Calculated properties

When the gas-phase addition reaction of MoO2F2 with HCHO giving Mo(HCOO)(OH)F2 is calculated with transition-state theory with Eckart tunneling on r²SCAN-D4//ωB97X-D3(BJ) (remark: not checked against measurements; needs a change of spin, so may be far slower; may be far slower at low pressure), the log10(k_∞/cm³ molecule⁻¹ s⁻¹) at 100 °C on the singlet surface is -36.2, the log10(k_∞/cm³ molecule⁻¹ s⁻¹) at 200 °C on the singlet surface is -32.1, the log10(k_∞/cm³ molecule⁻¹ s⁻¹) at 300 °C on the singlet surface is -29.3 and the log10(k_∞/cm³ molecule⁻¹ s⁻¹) at 400 °C on the singlet surface is -27.2.
We ran r²SCAN+rVV10 on a vacuum-separated HfO2 (101) slab containing 3 cation planes and constructed from the non-centrosymmetric orthorhombic structure (space group Pca2_1) (bulk polarization along c, pristine surfaces, named by the polarization of the unrelaxed slab) (remark: not checked against measurements; the film left that phase as it relaxed, and what it became depends on the search) and found that its distance between cation planes 1 and 2, counting from the positively polarised side is 1.650 Å and its distance between cation planes 2 and 3, counting from the positively polarised side is 1.650 Å.
When polar orthorhombic (Pca21) HfO2 with Ti on 6.25% of the cation sites ((001) film at -1% biaxial strain, one quasi-random Hf30Ti2O64 cell, uniform polarization reversal with the polar and spacer layers swapping roles) is calculated with LDA (remark: the same calculation in r2SCAN+rVV10 missed its lab check; real films switch at far lower fields), the intrinsic coercive field from the maximum slope of the switching path, forward is 19.3 MV/cm and the backward-switching intrinsic E_c, from the steepest gradient of the energy–polarization path is 19.3 MV/cm.
When chromium substituting for silicon in beta-trisilicon tetranitride (total magnetic moment 3 μB for q = -1 and 4 μB for q = -2) is calculated with HISS (remark: this method missed its lab check), the trap level E_t − E_v (-2/-1) is 4.49 eV and the trap depth E_c − E_t (-2/-1) is 2.14 eV.
We ran collision theory for hard spheres 5 Å across on the gas-phase ligand exchange GeCl4 + AlH(CH3)2 → GeHCl3 + Al(CH3)2Cl (remark: not checked against measurements; no saddle was found, and the real rate may be far lower) and found that its log10 of the upper-bound bimolecular rate constant in cm³/(molecule·s) at 100 °C (high-pressure limit) is -9.5, its log10 of the upper-bound bimolecular rate constant in cm³/(molecule·s) at 200 °C (high-pressure limit) is -9.4, its log10 of the upper-bound bimolecular rate constant in cm³/(molecule·s) at 300 °C (high-pressure limit) is -9.4 and its log10 of the upper-bound bimolecular rate constant in cm³/(molecule·s) at 400 °C (high-pressure limit) is -9.4.
We ran transition-state theory on r²SCAN+rVV10 on one H2 molecule in amorphous SiN:H network in which H makes up 20% of the atoms (Si44N62H26 cell) (at the limiting constriction of one model cell, a ring with 6 Si and 6 N, centered 1.72 Å from the closest atom of the gas-free glass, tightest contact H–H at 1.76 Å) (remark: not checked against measurements; the glass is a bond-switching model; uncertain by an order of magnitude or more; a real film may be far more permeable) and found that its log10 of that cell's dilute-gas permeability in mol/(m s Pa) at 25 °C is -40.4, its log10 of that cell's dilute-gas permeability in mol/(m s Pa) at 200 °C is -30.3 and its log10 of that cell's dilute-gas permeability in mol/(m s Pa) at 400 °C is -25.2.
We ran r²SCAN with semicore states on an O atom (bonded to 3 In and 1 Ga at 2.00 to 2.29 Å) in a-InGaZnO (In:Ga:Zn = 2:1:1) (defect-free, melt-quenched sample 6) (remark: such values missed their lab check; a learned potential made the glass) and found that its ¹⁷O C_Q is 1.33 MHz.
When a surface Al atom (bonded to 4 O, and to F of the adsorbate; 1.5 Å below the adsorbate-free surface's top heavy atom) beside reacted ClF3 (split into ClFO (with O from the slab, with no bond to the surface) and 2 × F (on Al)) on amorphous Al2O3 with 7.2 OH per nm² (coverage 0.90 per nm²) is calculated with r²SCAN ΔSCF on r²SCAN+rVV10 geometries (remark: its lab check passed, but had no case like this; one small patch, and a learned potential made the glass; the surface is metastable, as it has a lower form; its calibration, in a metal, may not carry over; other products may be lower), the Al 2p3/2 core-electron binding energy (CEBE) from the adsorbate-free substrate's vacuum level on a scale anchored to one measured line is 79.87 eV.
When the reaction Mo(C6H6)2 → C12H11Mo* + H* (by C-H scission) at a full inhibitor layer of acetic acid (bound by AcOH → C2H3O* + O* + ½ H2; 3.9 per nm²) on clean Mo(110) (1.54 nm² slab cell, gas phase at 10 Pa) is calculated with transition-state theory on r²SCAN+rVV10 (remark: not checked against measurements; a structure isn't fully relaxed; the top may be a constrained point on the way into the layer; with estimated vibrations), the log10 of the reaction probability at 250 °C is -14.9.
When the complex of Mo(CH3)F5 with Al(CH3)2F formed when MoF6 and Al(CH3)3 exchange ligands in the gas phase (spin-zero state) is calculated with PBE0-D3(BJ)//ωB97X-D3(BJ) (remark: not checked against measurements), the enthalpy relative to the separated reactants at 298 K is -176.7 kJ/mol.
We ran B3LYP-D4/C-PCM with no outer waters on aqueous [AsO(OH)3] (tetrahedral, singlet) and found that its d(As–O_oxo) is 1.629 Å and its d(As–OH) is 1.750 Å.
When an O atom (bonded to 2 Ga and 2 Zn at 1.86 to 2.15 Å) in amorphous Ga-Zn-O with Ga:Zn = 1:2 (defect-free, melt-quenched sample 2) is calculated with HSE06 on r²SCAN geometries (remark: such values missed their lab check; a learned potential made the glass), the ¹⁷O C_Q is 3.63 MHz.
We ran r²SCAN on Ti at the coincidence interface of Ru(0001) with N-terminated wurtzite AlN(000-1) (one solute atom per 0.76 nm², matched at 4:3 surface cells, rotated by 30°, AlN strained by 0.5% and 0.5%) (remark: this method missed its lab check; an idealized interface, with no sites tried inside the AlN) and found that its solute-induced change in the work of separation per solute atom in the Rice-Wang model, solute on the Ru side after fracture (negative = embrittling) is 1.34 eV and its segregation-induced change in ideal work of fracture per unit area, solute ending up on the Ru fracture surface is 0.28 J/m².
When silicon at a substitutional site in Ir (iridium) (space group #225) is calculated with optB86b-vdW on r²SCAN geometries (remark: not checked against measurements), the solution energy of Si relative to bulk Si is -0.40 eV.
We ran HSE06 + transition-state theory with a kT/h prefactor on an O vacancy near the interface of amorphous HfO2 on amorphous In3GaZn2O8 (5.1 Å into the amorphous HfO2 from interface 1, total charge +1, reaction: H in the O vacancy → the vacancy + H on a nearby anion) (remark: one path at one site in one model; may include a change elsewhere in the stack; not checked against measurements) and found that its common logarithm of the forward rate coefficient in s⁻¹, with zero-point correction, at 125 °C is -19.9 and its common logarithm of the forward rate coefficient in s⁻¹, with zero-point correction, at 400 °C is -6.2.
We ran r²SCAN+rVV10 on 6-atom Pd cluster on the Ta(110) surface (energetically best arrangement flat on the substrate) and found that its r_min(Pd-Pd) within the cluster is 2.87 Å, its shortest bond length to surface Ta is 2.57 Å, its sum of the Bader charges of the cluster atoms is -3.95 e, its cluster net spin magnetic moment from Hirshfeld analysis is 0.0 μB and its E_adh (vs. isolated cluster at its as-adsorbed geometry, positive if bound) is 24.71 eV.